Task: estimate the PBEsol on HSE06 geometries result for the (Ge(Al)–Zr(Al)) defect complex in w-AlN (charge -1, spin 1/2, about Cs symmetry, nucleus: Ge with 3 N at 1.98 to 2.00 Å and 1 Zr at 2.60 Å, part of the defect, 2.6 Å from the atom with the most spin).
Answer: e²qQ/h of ⁷³Ge 57.4 MHz and net spin within the atom's Voronoi cell 0.133 electrons

Q: What does DD-PBE0 on HSE06 geometries give for As(Ge) in argutite (GeO2) (charge 0, spin 1/2, about D2h symmetry, nucleus: Ge with 6 O at 1.86 to 1.91 Å, 3.45 Å from the atom with the most spin, mean of 4 alike) (remark: this charge is never the stable one)?
A: The e²qQ/h of ⁷³Ge is 19.1 MHz and the net spin within the atom's Voronoi cell is 0.005 electrons.

Q: What does r²SCAN on HSE06 geometries give for Ge on Zr's site next to Y on Zr's site in monoclinic ZrO2 in P21/c (charge 0, spin 1/2, about C1 symmetry, nucleus: Ge with 6 O at 1.86 to 2.02 Å, part of the defect, 2.87 Å from the atom with the most spin) (remark: a lower, rearranged state exists)?
A: The e²qQ/h of ⁷³Ge is -4.26 MHz and the net spin within the atom's Voronoi cell is -0.005 electrons.